formula & space group & case & functional & remark & result \\
\hline
monoclinic Cd2MgZn3S6 & No. 6 & - & PET-OMAD-S (machine-learned potential) & - & S-wave velocity of the polycrystalline material 2.335 km/s; Debye temperature from elastic constants 280.7 K \\
PtCu3 & Pm-3m & Hf substituting for Cu, 1 in 24 & r2SCAN+SOC & doubtful: it includes the strain energy of another functional's geometry & ΔE_sub -1.8 eV \\
PtAg3 & - & (11-20) thin film, roughly 8 Å in thickness, a {110} face of the cubic parent, outermost silver substituted with magnesium & HSE06 hybrid DFT & doubtful & density of states N(E) averaged over approximately E_F ± 0.2 eV 0.320 states/eV per atom \\
orthorhombic VRh2Pt & No. 40 & (1 0 0) facet, 6.5 Å thick film & r2SCAN meta-GGA & - & workfunction 5.2 eV \\
tetragonal ScVFe2 & No. 123 & (1 1 0) facet, 4.1 Å thick film & DFT (PBEsol) & doubtful & surface energy 2.1 J/m2 \\
monoclinic CeCoC2 & No. 9 & (0 1 0) facet, 5.2 Å thick film & r2SCAN meta-GGA & - & average nearest-neighbour interatomic distance 1.772 Å; film thickness t from the outermost nuclear positions 3.877 Å; shortest interatomic contact 1.351 Å \\
monoclinic Cs4IrO4 & No. 12 & - & r2SCAN-L & - & theoretical electronic band gap 0.6 eV \\
tetragonal TiIr2In & No. 123 & - & DFT (PBEsol) & - & heat of formation -0.5 eV atom⁻¹ \\
TiSi & Cmmm & (100) surface, 9.0 Å film & v2-sregTM & - & density of states N(E) averaged over approximately E_F ± 0.2 eV 0.780 states/eV per atom \\
trigonal RuNiCu8Al2 & No. 156 & Pt dopant on a Ni site, site fraction 1/4 & r2SCAN+rVV10 & - & density of states N(E) averaged over approximately E_F ± 0.4 eV 0.501 states/eV per atom \\
cubic Ca6PtO8 & No. 225 & neutral interstitial O, 30-atom simulation cell & HSE06 hybrid DFT & - & theoretical largest energy gap near the Fermi level 3.345 eV; theoretical energy of the lowest unoccupied state relative to the highest occupied state 3.345 eV \\
HfTiNi2 & R-3m & - & DFT (PBEsol) & - & lowest Γ-point phonon frequency excluding acoustic modes (imaginary reported as negative) 131.4 cm-1 \\
orthorhombic Fe5PtPdNi3 & No. 38 & (0 1 0) facet, 5.4 Å thick film & HSE06 hybrid DFT & - & density of states N(E) averaged over approximately E_F ± 0.2 eV 0.267 states/eV per atom; maximum atom-resolved spin moment 3.535 μ_B \\
monoclinic BaCa3La2N4 & No. 6 & - & vdW-DF-cx & - & density of states N(E) averaged over approximately E_F ± 0.4 eV 0.253 states/eV per atom \\
tetragonal MgY2S3 & No. 139 & - & vdW-DF3-opt2 & doubtful: it includes the strain energy of another functional's geometry & heat of formation -2.0 eV atom⁻¹ \\
monoclinic K2CO3 (potassium carbonate) & No. 14 & neutral O vacancy (site 3 of 3), 24-atom simulation cell & HSE06 hybrid DFT & - & theoretical largest energy gap near the Fermi level 4.064 eV; theoretical energy of the lowest unoccupied state relative to the highest occupied state 4.064 eV \\